Simulation summary

r²SCAN gives Bi$_5$Zr$_2$O$_{12}$ [C2/m] a crystal density of 8.06 g/cm3, an energy relative to competing phases of 95 meV per atom, a cohesive energy per atom of 4.93 eV per atom and a DOS at the Fermi level of 0.08 per eV per atom.

In the lab, CuGaTe2 (I-42d) shows a density of 5.95 g/cm³ (chalcopyrite, 298 K) and a cohesive energy of 3.239 eV per atom (heat of atomization). r2SCAN+rVV10 gives chalcopyrite copper gallium ditelluride a crystal density of 5.98 g/cm3, an energy relative to competing phases of -34 meV per atom and a cohesive energy per atom of 3.35 eV per atom.

r2SCAN+rVV10 predicts that ordered Sc$_{0.125}$Al$_{0.875}$N [Cm] has a crystal density of 3.32 g/cm3, an energy relative to competing phases of 88 meV per atom and a cohesive energy per atom of 5.96 eV per atom.

r2SCAN+U gives Mg2MoO4 [P4122] a crystal density of 4.39 g/cm3 and an energy relative to competing phases of 30 meV per atom.

r²SCAN predicts that Mn$_4$Fe$_3$Al [R$\bar{3}$m] has a crystal density of 6.76 g/cm3, an energy relative to competing phases of 147 meV per atom, a cohesive energy per atom of 3.76 eV per atom and a DOS at the Fermi level of 0.73 per eV per atom.

r²SCAN gives barium tantalum gallium silicate (Ba$_3$Ga$_3$TaSi$_2$O$_{14}$) [P321] a crystal density of 5.48 g/cm3, an energy relative to competing phases of -23 meV per atom and a cohesive energy per atom of 6.03 eV per atom.

r2SCAN+rVV10 gives SbTeSe$_3$ [P2$_1$/m] a crystal density of 5.42 g/cm3, an energy relative to competing phases of 109 meV per atom, a cohesive energy per atom of 2.72 eV per atom and a DOS at the Fermi level of 0.39 per eV per atom.

r2SCAN+rVV10 gives Cd$_2$GeTe$_4$ [I$\bar{4}$] a crystal density of 5.84 g/cm3, an energy relative to competing phases of 5 meV per atom and a cohesive energy per atom of 2.70 eV per atom.

r²SCAN gives La$_3$BiO$_6$ [R$\bar{3}$] a crystal density of 6.61 g/cm3, an energy relative to competing phases of 56 meV per atom and a cohesive energy per atom of 6.17 eV per atom.

vdW-DF3-opt2 predicts that Nd4N2Cl3 [P-3m1] has a crystal density of 6.14 g/cm3, an energy relative to competing phases of 18 meV per atom and a DOS at the Fermi level of 0.27 per eV per atom.

r²SCAN predicts that HfTaPt6 [P63/mmc] has a crystal density of 20.05 g/cm3, an energy relative to competing phases of 28 meV per atom, a cohesive energy per atom of 6.98 eV per atom and a DOS at the Fermi level of 0.37 per eV per atom.

r²SCAN predicts that GdPb [P4/mmm] has a crystal density of 10.65 g/cm3, an energy relative to competing phases of 16 meV per atom and a cohesive energy per atom of 4.06 eV per atom.

r²SCAN gives PbBiVO$_5$ [C2/m] a crystal density of 7.45 g/cm3, an energy relative to competing phases of 9 meV per atom and a cohesive energy per atom of 4.91 eV per atom.

r2SCAN+rVV10 predicts that CaFe4B4 [P42/n] has a crystal density of 5.40 g/cm3, an energy relative to competing phases of 42 meV per atom, a cohesive energy per atom of 5.49 eV per atom and a DOS at the Fermi level of 0.15 per eV per atom.

In the lab, FeAs (Pnma) shows a density of 7.83 g/cm³. r²SCAN gives MnP-type iron monoarsenide a crystal density of 7.75 g/cm3, an energy relative to competing phases of 0 meV per atom, a cohesive energy per atom of 3.87 eV per atom and a DOS at the Fermi level of 0.07 per eV per atom.

Measurements on Ca3N2 (γ) find a density of 2.63 g/cm³ (X-ray). rev-vdW-DF2 predicts that tricalcium dinitride (Ca$_3$N$_2$) [R$\bar{3}$c] has a crystal density of 2.74 g/cm3 and an energy relative to competing phases of 11 meV per atom.